{"compound": "Si4O5N2 on Si(001)", "system": "Si atom (bonded to 4 Si at 2.31 to 2.35 Å; 2.8 Å from the defect's centre; 5.1 Å into the Si from the interface) at interstitial H (charge +1; 5.4 Å into the Si from the interface) in a stack", "method": "r2SCAN ΔSCF on HSE06 geometries", "remark": "atoms' shifts narrowly missed their lab check; one small model of the interface; the frozen core made Si's shifts 12% too large in test molecules", "ΔEB(Si 2p) relative to the same atom in the defect-free system [eV]": 0.40}
{"compound": "BeTe", "space_group": "F-43m", "system": "in shear on (111) along [11-2], other stresses relaxed", "method": "r²SCAN", "true shear stress at a shear strain of 42% [GPa]": 7.04, "true shear stress at a shear strain of 45.5% [GPa]": 7.10}
{"compound": "diamond (C)", "system": "substitutional Li, charge +1, spin 1, about C3v symmetry, nucleus: C with 3 C at 1.47 to 1.52 Å and 1 Li at 1.73 Å, with the most spin, mean of 3 alike", "method": "PBEsol on HSE06 geometries", "remark": "may be spin-contaminated", "¹³C Fermi contact term a [MHz]": 23.2, "axial component b of the carbon-13 hyperfine tensor (A∥ = a + 2b) [MHz]": 23.1, "integrated spin magnetization in the atom's Voronoi volume [electrons]": 0.371}
{"compound": "N(CH₃)₃ release from AlH₃(N(CH₃)₃)* on Rh(111) precovered with 9.9 F per nm², leaving AlH₃* and N(CH₃)₃*", "system": "1.01 nm² cell", "method": "RPBE//rev-vdW-DF2", "remark": "the clean surface was searched harder than the layer", "change in transition-state energy from the clean surface, with both energies relative to the gas [eV]": 1.53}